hybrid DFT (HSE06) gives O vacancy with added S near the amorphous HfO2/amorphous In2O3 interface (0.0 Å into the a-HfO2 from interface 1) (remark: one site in one model; the glass itself may hold the carrier; the defect moves or rebonds away from this site; includes a wider rearrangement of the stack; an unsure charge correction; its depth differs with its charge; this method missed its lab check) a thermodynamic charge-state transition energy (+6/+4) measured from the valence band top of amorphous In2O3 of 1.71 eV and a thermodynamic charge-state transition energy (+4/0) measured from the valence band top of amorphous In2O3 of 1.90 eV.